Computed values

We ran PBE on Pd2GeSi [P4/mmm] and found that its electronic density of states near the Fermi level (within about 0.2 eV) is 0.522 states/eV per atom.
When NbWMoC3(010) [Amm2] (8.9 Å thick film) is calculated with PBEsol, the electronic density of states near the Fermi level (within about 0.2 eV) is 0.544 states/eV per atom.
We ran PBEsol on rutile-type IrO2(001) (7.9 Å thick film) and found that its electronic density of states near the Fermi level (within about 0.2 eV) is 0.836 states/eV per atom.
We ran LDA on MgSn(100) [Pmmn] (5.3 Å thick film) and found that its electronic density of states near the Fermi level (within about 0.2 eV) is 0.449 states/eV per atom.